Calculated properties

Q: What does GFN1-xTB (tight binding) give for ordered In0.6Ga0.4N [Cm, monoclinic] (+1.5% uniaxial strain along [010])?
A: The strain energy per atom is 1.055 meV/atom and the applied uniaxial stress (σ > 0 for tension) is 1.473 GPa.

Task: estimate the DFT-PBE result for NiZrSi2 [Pmn21, orthorhombic] (+3% uniaxial strain along [001], other dimensions held).
Answer: average nearest-neighbour interatomic distance 2.468 Å, minimum first-shell distance around Ni 2.362 Å and largest Ni–ligand distance in the first coordination shell 2.828 Å

Q: What does PW91 give for a 2D sheet of Mn2P2S3Te3 (+1% biaxial strain in its plane)?
A: The magnetic moment per atom is 0.89 μ_B/atom.

Q: What does SevenNet-0 (machine-learned potential) give for Ni7Pd [Pmmm, orthorhombic]?
A: The bulk modulus is 218 GPa.

Task: estimate the r²SCAN+rVV10 result for InPd2Sr2 [C2/c, monoclinic].
Answer: DOS within ~0.2 eV of EF 0.365 states/eV per atom

Task: estimate the DFT-PBE result for Ga2YN3 [P-3m1, trigonal].
Answer: bulk modulus 176 GPa

Task: estimate the DFT (LDA) result for AlScY2N4 [R-3m, rhombohedral].
Answer: V/N 11.7 A^3/atom

Q: What does DFT-PBEsol give for Ti4CN3 [C2/m, monoclinic] (+2.25% biaxial strain in the (001) plane)?
A: The calculated band-gap energy is 0.00 eV.